At the r2SCAN+rVV10 level, Cs5S2F in C2/c, #15 shows an elastic modulus c46 of 2.1 GPa.

At the r2SCAN+rVV10 level, SrMgSn2Se4 in P2/m, #10 shows an elastic modulus c44 of 39.6 GPa, an elastic modulus c55 of 42.2 GPa, an elastic modulus c66 of 30.3 GPa, an elastic modulus c15 of -14.9 GPa, an elastic modulus c25 of 14.8 GPa and an elastic modulus c35 of 1.2 GPa.

At the DFT (r2SCAN) level, Ac2AsO2 in P-1 shows a dNN(Ac–O) of 2.44 Å and an As–As nearest-neighbor distance of 2.59 Å.

According to r2SCAN+rVV10, PCl5 in C2/m, #12 has an elastic modulus c11 of 23.8 GPa, an elastic modulus c12 of 16.5 GPa, an elastic modulus c13 of 8.9 GPa, an elastic modulus c22 of 26.2 GPa, an elastic modulus c23 of 11.9 GPa and an elastic modulus c33 of 19.1 GPa.

At the r2SCAN+U level, Sr2CoMoO6 in P21/c shows a magnitude of the Co quadrupole coupling constant of 104 MHz, a highest-frequency Co NQR line of 22.3 MHz, a molybdenum electric field gradient (Vzz) of 0.66 ×10²¹ V/m², a Mo-site field-gradient asymmetry parameter of 0.42, a magnitude of the Mo quadrupole coupling constant of 0.350 MHz and a highest-frequency Mo NQR line of 0.102 MHz.

According to DFT (r2SCAN), MgNb2Rh3 in P4/mmm, #123 (remark: metallic, and in good metals electrons carry most of the heat) has a B/G of 2.79, a longitudinal acoustic velocity of 5.25 km/s, a transverse acoustic velocity of 2.59 km/s, a Debye velocity of 2.90 km/s, a Debye temperature TD of 347 K and a minimum phonon thermal conductivity of 0.94 W/m·K.

At the r2SCAN+U level, Ce4Mn4O11 in Pm shows a conduction-band effective mass of 0.97 mₑ.

According to DFT (r2SCAN), Rb4CdF6 in R-3c, #167 has an electron density-of-states effective mass of 0.52 mₑ, an effective density of states in the conduction band at 300 K of 9.4e+18 cm⁻³, an energy separation to the next conduction band of 1.65 eV, an effective hole mass of 26 mₑ, a mh* (DOS) of 24 mₑ and a VB effective density of states at 300 K of 2.9e+21 cm⁻³.